Simulation summary

We ran r2SCAN meta-GGA on NbCu3Se3S (R3m) and found that its frequency of the highest phonon mode is 423 cm^-1, its highest long-wavelength LO phonon frequency ωLO is 423 cm^-1, its mean vibrational frequency is 172 cm^-1, its Debye temperature from the mean lattice vibrational frequency is 331 K, its max. phononic bandgap width is 89 cm^-1 and its zero-point energy (ZPE) is 32.1 meV atom⁻¹.

We ran r2SCAN meta-GGA on Bi3AgBa4O12 (Im-3m) (remark: has imaginary modes; may be too low, without LO-TO splitting) and found that its frequency of the highest phonon mode is 614 cm^-1.

When orthorhombic SnTi3 is calculated with r2SCAN meta-GGA, the frequency of the highest phonon mode is 269 cm^-1, the mean vibrational frequency is 180 cm^-1, the Debye temperature from the mean lattice vibrational frequency is 345 K, the max. phononic bandgap width is 0 cm^-1, the zero-point energy (ZPE) is 33.4 meV atom⁻¹ and the isochoric specific heat capacity (298 K) is 0.356 J/(g K).

When PbRa2O4 (I4/mmm) is calculated with r2SCAN meta-GGA, the frequency of the highest phonon mode is 607 cm^-1, the highest long-wavelength LO phonon frequency ωLO is 578 cm^-1, the mean vibrational frequency is 214 cm^-1, the Debye temperature from the mean lattice vibrational frequency is 410 K, the max. phononic bandgap width is 45 cm^-1 and the zero-point energy (ZPE) is 39.8 meV atom⁻¹.

We ran r2SCAN+U on Sr2NiTeO6 (P21/c) and found that its frequency of the highest phonon mode is 757 cm^-1, its mean vibrational frequency is 323 cm^-1, its Debye temperature from the mean lattice vibrational frequency is 620 K, its max. phononic bandgap width is 108 cm^-1, its zero-point energy (ZPE) is 60.1 meV atom⁻¹ and its isochoric specific heat capacity (298 K) is 0.434 J/(g K).

We ran r2SCAN+rVV10 on Mg2SrSb2 (P-3m1) and found that its frequency of the highest phonon mode is 281 cm^-1, its highest long-wavelength LO phonon frequency ωLO is 265 cm^-1, its mean vibrational frequency is 149 cm^-1, its Debye temperature from the mean lattice vibrational frequency is 286 K, its max. phononic bandgap width is 39 cm^-1 and its zero-point energy (ZPE) is 27.7 meV atom⁻¹.

When AlMgYS4 (Imma) is calculated with r2SCAN meta-GGA, the frequency of the highest phonon mode is 457 cm^-1, the highest long-wavelength LO phonon frequency ωLO is 457 cm^-1, the mean vibrational frequency is 231 cm^-1, the Debye temperature from the mean lattice vibrational frequency is 443 K, the max. phononic bandgap width is 33 cm^-1 and the zero-point energy (ZPE) is 43.0 meV atom⁻¹.

When K-jarosite (KFe3S2O14H6) is calculated with r2SCAN+U, the frequency of the highest phonon mode is 3621 cm^-1, the highest long-wavelength LO phonon frequency ωLO is 3621 cm^-1, the mean vibrational frequency is 726 cm^-1, the Debye temperature from the mean lattice vibrational frequency is 1393 K, the max. phononic bandgap width is 2331 cm^-1 and the zero-point energy (ZPE) is 135.0 meV atom⁻¹.

When RhRb2F6 (P-3m1) is calculated with r2SCAN meta-GGA, the frequency of the highest phonon mode is 626 cm^-1, the highest long-wavelength LO phonon frequency ωLO is 625 cm^-1, the mean vibrational frequency is 232 cm^-1, the Debye temperature from the mean lattice vibrational frequency is 444 K, the max. phononic bandgap width is 123 cm^-1 and the zero-point energy (ZPE) is 43.1 meV atom⁻¹.

We ran r2SCAN meta-GGA on Nb2Ir2GaSb (I-42d) and found that its frequency of the highest phonon mode is 263 cm^-1, its highest long-wavelength LO phonon frequency ωLO is 263 cm^-1, its mean vibrational frequency is 172 cm^-1, its Debye temperature from the mean lattice vibrational frequency is 330 K, its max. phononic bandgap width is 0 cm^-1 and its zero-point energy (ZPE) is 32.0 meV atom⁻¹.

We ran r2SCAN+rVV10 on BiCa3As (Pmmn) and found that its frequency of the highest phonon mode is 256 cm^-1, its mean vibrational frequency is 136 cm^-1, its Debye temperature from the mean lattice vibrational frequency is 260 K, its max. phononic bandgap width is 0 cm^-1, its zero-point energy (ZPE) is 25.2 meV atom⁻¹ and its isochoric specific heat capacity (298 K) is 0.296 J/(g K).

When stannite CdCu2GeSe4 (I-42m) is calculated with r2SCAN meta-GGA (remark: may be too low, without LO-TO splitting), the frequency of the highest phonon mode is 275 cm^-1.

We ran r2SCAN meta-GGA on GaNiEr3S7 (P6_3) and found that its frequency of the highest phonon mode is 406 cm^-1, its highest long-wavelength LO phonon frequency ωLO is 406 cm^-1, its mean vibrational frequency is 199 cm^-1, its Debye temperature from the mean lattice vibrational frequency is 382 K, its max. phononic bandgap width is 50 cm^-1 and its zero-point energy (ZPE) is 37.0 meV atom⁻¹.

When MnHf4P6O24 (R-3) is calculated with r2SCAN+U, the frequency of the highest phonon mode is 1281 cm^-1, the highest long-wavelength LO phonon frequency ωLO is 1277 cm^-1, the mean vibrational frequency is 486 cm^-1, the Debye temperature from the mean lattice vibrational frequency is 933 K, the max. phononic bandgap width is 282 cm^-1 and the zero-point energy (ZPE) is 90.4 meV atom⁻¹.

When CrInLa3S7 (P1) is calculated with r2SCAN meta-GGA, the frequency of the highest phonon mode is 366 cm^-1, the highest long-wavelength LO phonon frequency ωLO is 366 cm^-1, the mean vibrational frequency is 179 cm^-1, the Debye temperature from the mean lattice vibrational frequency is 344 K, the max. phononic bandgap width is 28 cm^-1 and the zero-point energy (ZPE) is 33.3 meV atom⁻¹.

When A-type Ce2O3 is calculated with r2SCAN+U, the frequency of the highest phonon mode is 539 cm^-1, the highest long-wavelength LO phonon frequency ωLO is 539 cm^-1, the mean vibrational frequency is 253 cm^-1, the Debye temperature from the mean lattice vibrational frequency is 485 K, the max. phononic bandgap width is 0 cm^-1 and the zero-point energy (ZPE) is 47.0 meV atom⁻¹.